Relaxed structures from a DFT study of the reaction InCH3(g) → InCH3* (adsorption of a growth species) on clean InP(111)A-2×2

They can include metastable forms and reference structures, such as a clean host or a free molecule. Learned potentials proposed many of the starting structures, and made any amorphous part.

A slab (CH12In46P48), relaxed in r2SCAN+rVV10 with the first 33 atoms held:
107
Lattice="14.4172 0 0 7.2086 12.4857 0 0 0 27.5" pbc="T T F"
H 7.209 0 6
H 3.604 2.081 6
H 10.813 2.081 6
H 14.417 4.162 6
H 3.604 6.243 6
H 10.813 6.243 6
H 7.209 8.324 6
H 10.813 10.405 6
H 18.022 10.405 6
P 0 0 7.43
P 7.209 0 7.43
P 3.604 2.081 7.43
P 10.813 2.081 7.43
P 7.209 4.162 7.43
P 14.417 4.162 7.43
P 3.604 6.243 7.43
P 10.813 6.243 7.43
P 7.209 8.324 7.43
P 14.417 8.324 7.43
P 10.813 10.405 7.43
P 18.022 10.405 7.43
In 2.403 0 8.28
In 9.611 0 8.28
In 6.007 2.081 8.28
In 13.216 2.081 8.28
In 2.403 4.162 8.28
In 9.611 4.162 8.28
In 6.007 6.243 8.28
In 13.216 6.243 8.28
In 9.611 8.324 8.28
In 16.82 8.324 8.28
In 6.007 10.405 8.28
In 13.216 10.405 8.28
P 2.456 0.005 10.832
P 9.61 0 10.801
P 5.974 2.028 10.833
P 13.191 2.137 10.833
P 2.403 4.158 10.8
P 9.672 4.165 10.835
P 13.191 6.198 10.835
P 5.979 6.279 10.835
P 9.609 8.323 10.799
P 16.879 8.322 10.835
P 5.981 10.353 10.836
P 13.178 10.462 10.832
In 12.041 0.005 11.615
In 8.393 2.105 11.624
In 4.824 4.152 11.649
In 8.397 6.222 11.639
In 15.613 6.258 11.632
In 12.036 8.328 11.625
In 8.404 10.427 11.631
In 15.598 10.382 11.618
In 1.19 2.062 11.652
In 4.795 0.005 11.824
In 12.018 4.168 11.81
In 4.812 8.312 11.802
P 12.026 0.009 14.18
P 1.27 2.09 14.2
P 8.399 2.083 14.181
P 4.791 4.135 14.202
P 8.405 6.228 14.192
P 15.633 6.229 14.193
P 12 8.33 14.182
P 8.423 10.397 14.189
P 15.596 10.427 14.176
P 4.788 0.008 14.343
P 12.038 4.182 14.341
P 4.824 8.299 14.332
In 0.035 0.021 14.997
In 10.787 2.067 15.037
In 14.414 8.318 14.987
In 17.997 10.424 14.99
In 7.216 0.03 15.125
In 7.179 4.144 15.08
In 14.493 4.137 15.129
In 3.596 6.18 15.134
In 10.781 6.291 15.119
In 7.275 8.318 15.125
In 10.798 10.376 15.145
In 3.645 2.115 15.296
P 10.742 2.064 17.64
P 14.382 8.282 17.606
P 17.948 10.475 17.595
P 7.261 12.474 17.614
P 7.127 0.181 17.674
P 7.099 4.077 17.651
P 14.757 4.182 17.727
P 3.505 5.94 17.722
P 10.659 6.574 17.703
P 7.536 8.32 17.714
P 10.654 10.142 17.723
In 2.701 0.045 17.844
In 13.251 2.207 17.826
P 3.416 2.37 17.793
In 9.584 4.333 17.815
In 13.082 6.027 17.789
In 5.985 6.362 17.796
In 16.916 8.193 17.801
In 6.023 10.273 17.799
In 13.123 10.504 17.825
In 9.458 0.009 18.635
In 5.754 2.117 19.209
C 16.942 12.433 20.783
H 18.006 12.451 21.02
H 9.245 0.808 21.241
H 16.502 11.521 21.186

A slab (CH12In46P48), relaxed in r2SCAN+rVV10 with the first 33 atoms held:
107
Lattice="14.4172 0 0 7.2086 12.4857 0 0 0 27.5" pbc="T T F"
H 7.209 0 6
H 3.604 2.081 6
H 10.813 2.081 6
H 14.417 4.162 6
H 3.604 6.243 6
H 10.813 6.243 6
H 7.209 8.324 6
H 10.813 10.405 6
H 18.022 10.405 6
P 0 0 7.43
P 7.209 0 7.43
P 3.604 2.081 7.43
P 10.813 2.081 7.43
P 7.209 4.162 7.43
P 14.417 4.162 7.43
P 3.604 6.243 7.43
P 10.813 6.243 7.43
P 7.209 8.324 7.43
P 14.417 8.324 7.43
P 10.813 10.405 7.43
P 18.022 10.405 7.43
In 2.403 0 8.28
In 9.611 0 8.28
In 6.007 2.081 8.28
In 13.216 2.081 8.28
In 2.403 4.162 8.28
In 9.611 4.162 8.28
In 6.007 6.243 8.28
In 13.216 6.243 8.28
In 9.611 8.324 8.28
In 16.82 8.324 8.28
In 6.007 10.405 8.28
In 13.216 10.405 8.28
P 2.457 0.005 10.832
P 9.61 0 10.801
P 5.974 2.028 10.834
P 13.19 2.137 10.833
P 2.403 4.158 10.8
P 9.671 4.165 10.835
P 13.192 6.198 10.835
P 5.979 6.28 10.835
P 9.609 8.322 10.799
P 16.88 8.323 10.835
P 5.981 10.352 10.836
P 13.178 10.462 10.832
In 12.042 0.005 11.615
In 8.393 2.105 11.624
In 4.824 4.152 11.649
In 8.397 6.223 11.64
In 15.614 6.258 11.633
In 12.036 8.328 11.626
In 8.404 10.427 11.631
In 15.598 10.382 11.619
In 1.19 2.062 11.652
In 4.795 0.005 11.824
In 12.018 4.168 11.81
In 4.812 8.313 11.804
P 12.025 0.008 14.179
P 1.269 2.089 14.199
P 8.399 2.084 14.181
P 4.791 4.135 14.202
P 8.404 6.23 14.193
P 15.634 6.23 14.193
P 12.001 8.329 14.183
P 8.423 10.397 14.19
P 15.597 10.427 14.176
P 4.789 0.008 14.343
P 12.037 4.184 14.341
P 4.824 8.3 14.333
In 0.034 0.021 14.998
In 10.787 2.068 15.036
In 14.415 8.318 14.989
In 17.996 10.424 14.995
In 7.217 0.03 15.125
In 7.179 4.145 15.081
In 14.493 4.137 15.127
In 3.597 6.18 15.136
In 10.78 6.292 15.121
In 7.274 8.32 15.128
In 10.799 10.376 15.144
In 3.644 2.114 15.296
P 10.743 2.063 17.639
P 14.383 8.281 17.607
P 17.948 10.473 17.599
P 7.259 12.471 17.614
P 7.128 0.18 17.675
P 7.099 4.078 17.652
P 14.757 4.183 17.725
P 3.506 5.939 17.722
P 10.658 6.572 17.706
P 7.538 8.321 17.715
P 10.654 10.14 17.723
In 2.698 0.042 17.843
In 13.252 2.207 17.815
P 3.413 2.367 17.792
In 9.586 4.33 17.818
In 13.081 6.026 17.792
In 5.986 6.362 17.794
In 16.915 8.191 17.809
In 6.022 10.271 17.814
In 13.123 10.503 17.824
In 9.459 0.008 18.636
In 5.751 2.116 19.207
C 16.947 12.446 20.785
H 10.8 0.027 21.02
H 9.213 0.8 21.24
H 16.547 11.517 21.191
